Computed values

1. homoepitaxial growth of Ag on Ag(100) at 285 K with a flux of 0.1 ML s⁻¹: GGA-PBE terrace diffusion barrier 0.434 eV, E_a for step descent 0.500 eV
2. Cu on Cu(100), at 270 K and 0.001 ML/s: VASP (PBE) terrace diffusion barrier 0.547 eV, log10 of the island density in cm⁻² 12.65, bare area fraction of the seed at θ = 1 ML 31.2 %, fraction of atoms exchanged into the seed layer 0.0 %